Calculated properties

## CoSb2-type RhP2
r2SCAN + spin-orbit coupling results
remark: The undoped crystal's own electrons and holes change the coefficient by 10 μV/K or more up to 10¹⁹ per cm³ at 600 K and up to 10¹⁹ at 900 K, and the second set's often at heavier doping and lower temperature too. Those values hang on the gap, and on giving electrons and holes the same relaxation time. r2SCAN usually makes a gap too narrow. HSE06 gives these bands a gap of 0.81 eV
conductivity-to-relaxation-time ratio (undoped, most conductive direction, 300 K): 0.00088 ×10¹⁸ per Ω m s
conductivity-to-relaxation-time ratio (undoped, most conductive direction, 600 K): 0.22 ×10¹⁸ per Ω m s
conductivity-to-relaxation-time ratio (undoped, most conductive direction, 900 K): 1.8 ×10¹⁸ per Ω m s
intrinsic conductivity per relaxation time σ/τ at 300 K along the second most conductive axis: 0.00064 ×10¹⁸ per Ω m s
intrinsic conductivity per relaxation time σ/τ at 600 K along the second most conductive axis: 0.15 ×10¹⁸ per Ω m s
intrinsic conductivity per relaxation time σ/τ at 900 K along the second most conductive axis: 1.2 ×10¹⁸ per Ω m s

## CaAs2O6 (P63/mcm, hexagonal)
r²SCAN results
total (electronic + ionic) dielectric constant: 9

## LaPdCuGe2 (I-4m2, tetragonal)
r²SCAN results
room-temperature resistivity: 16 μΩ-cm

## MnRe2O8 (C2/m, monoclinic)
r2SCAN+U+rVV10 results
Mn phonon band center: 191 cm-1
Re phonon band center: 199 cm-1
O phonon band center: 462 cm-1